wurtzite GaN, Zn–Zn complex (ZnGa–ZnGa), charge 0, spin 1, about Cs symmetry, nucleus: Ga with 4 N at 1.92 to 1.97 Å, 3.3 Å from the atom with the most spin by DD-PBE0 on HSE06 geometries (remark: probably depends on the cell's size; the isotropic part lacks core polarization) → isotropic hyperfine parameter a(⁶⁹Ga) -18.9 MHz, dipolar hyperfine coupling T(⁶⁹Ga) (A∥ = A_iso + 2T) 0.74 MHz